Computed values

NaCaHgSb in F$\bar{4}$3m
functional: PET-OMAD-S (machine-learned potential)
formation energy per atom: -0.63 eV atom⁻¹

CsBrF in I4/mmm
functional: PET-MAD-S 1.6 (machine-learned potential)
formation energy per atom: -2.06 eV atom⁻¹

tin ditelluride in P$\bar{3}$m1
functional: DFT-LDA
remark: without LO-TO splitting
top zone-centre optical mode: 147 cm^-1

CsCu$_{2}$BiCl$_{6}$ in R$\bar{3}$, -3% uniaxial strain along [0001], other dimensions held
functional: r²SCAN
min. optical phonon freq. at Γ (imag. as negative): 16.02 cm^-1
direction-averaged optical dielectric constant: 3.361
static refractive index n(0) averaged over directions: 1.833
n$_{e}$ − n$_{o}$: -0.306

Li$_{2}$AgSbS$_{4}$ in I$\bar{4}$2m
functional: MACE-MPA-0 (machine-learned potential)
remark: without LO-TO splitting
top zone-centre optical mode: 354 cm^-1

LiCuInAlTeS3 in P1
functional: vdW-DF2
formation energy per atom: -0.94 eV atom⁻¹

ordered In$_{0.5}$Ga$_{0.5}$P$_{0.25}$Sb$_{0.25}$As$_{0.5}$ in Pm, on the lattice of In2Al2PSbAs2
functional: r²SCAN
theoretical minimum vertical band gap: 0.226 eV

rutile tin dioxide in P4$_{2}$/mnm, +3.6% biaxial strain in the (110) plane
functional: rigid-ion Morse (force field)
E$_{strain}$: 44.75 meV per atom
average in-plane normal stress (+ tensile, − compressive): 15.43 GPa

ordered Ta$_{0.75}$Nb$_{0.25}$As in C2
functional: HSE
volume: 17.2 Å^3/atom

HfZr2S2Se4 in P3m1
functional: r²SCAN+D3(BJ)
lattice parameter a: 3.734 angstrom
length of lattice vector c: 18.23 angstrom
crystal density: 5.587 g cm⁻³
⟨d$_{NN}$⟩: 2.625 angstrom
shortest Zr–X distance (X in the first shell): 2.562 angstrom
longest Zr–neighbour distance in the first coordination sphere: 2.693 angstrom

lead dioxide in I4/m, -1.5% uniaxial strain along [110]
functional: HSE
min. optical phonon freq. at Γ (imag. as negative): 49.72 cm^-1

Rb$_{2}$TiCl$_{4}$Br$_{2}$ in I4/mmm
functional: r²SCAN
volume: 29.6 Å^3/atom